Computed values

monoclinic hafnium(IV) oxide, Al-H pair (Al$_{\mathrm{Hf}}$–H$_{\mathrm{i}}$), charge -1, spin 1/2, about C1 symmetry, nucleus: O with 4 Hf at 2.13 to 2.24 Å, 3.87 Å from the atom with the most spin / HSE06 (remark: this charge is never the stable one) / principal component of A(¹⁷O) with the smallest absolute value 1.36 MHz / oxygen-17 hyperfine interaction tensor eigenvalue with the middle absolute value 1.80 MHz / ¹⁷O A-tensor eigenvalue of largest magnitude -9.39 MHz / core spin-polarisation contribution to A$_{iso}$(¹⁷O) 2.19 MHz
alpha-quartz SiO2 (P3221), Cu on Si's site, charge +1, spin 2, about C2 symmetry, nucleus: O with 1 Si at 1.69 Å and 1 Cu at 1.98 Å, 1.98 Å from the atom with the most spin, mean of 2 alike / HSE06 (remark: a lower, rearranged state exists) / principal component of A(¹⁷O) with the smallest absolute value 10.0 MHz / oxygen-17 hyperfine interaction tensor eigenvalue with the middle absolute value 18.4 MHz / ¹⁷O A-tensor eigenvalue of largest magnitude -79.7 MHz / core spin-polarisation contribution to A$_{iso}$(¹⁷O) 29.4 MHz
α-aluminum(III) oxide (R$\bar{3}$c), P-for-Al substitution (PAl), charge +1, spin 1/2, about C3 symmetry, nucleus: O with 1 P at 1.64 Å and 3 Al at 1.94 to 2.16 Å, 1.64 Å from the atom with the most spin, mean of 3 alike / HSE06 (remark: this charge is never the stable one) / principal component of A(¹⁷O) with the smallest absolute value -40.9 MHz / oxygen-17 hyperfine interaction tensor eigenvalue with the middle absolute value -41.3 MHz / ¹⁷O A-tensor eigenvalue of largest magnitude -69.8 MHz / core spin-polarisation contribution to A$_{iso}$(¹⁷O) 6.33 MHz